[rev-vdW-DF2] O2(ad) → 2 O(ad) on Ru(0001) (EtCp precoverage: 1.9 nm⁻²), periodic surface cell of 1.59 square nanometres (remark: this method missed its lab check on clean surfaces' barriers; any barrier to entering the layer is left out; no saddle, as the path falls straight to the products; the top lies below the separated reactants or products): peak energy of the proposed reaction pathway with respect to the gaseous reactant = -2.57 eV
[DFT (PBEsol)] a single Ag adatom on Ti(0001) (remark: the same calculation in r2SCAN+rVV10 missed its lab check on barriers; the program warned about an electronic state): lowest-barrier direction's hop activation energy = 0.044 eV
[optB88-vdW//rev-vdW-DF2] AlH2I adsorbed on Al/Ir-terminated IrAl(110) (remark: the same calculation in rev-vdW-DF2 missed its lab check; a bond is so stretched that an adsorbate may be little more than its pieces): surface binding energy of the adsorbate, Eb (negative if bound) = -3.48 eV, formation energy (reference species: Al(s), HI(g), H2(g)) = -3.73 eV
[rev-vdW-DF2] dissociation of adsorbed CH3CH(CH2)OH into adsorbed CH2CH(CH2)OH and H on Ir(111) (remark: not checked against measurements): energy of reaction with all species adsorbed separately = -0.32 eV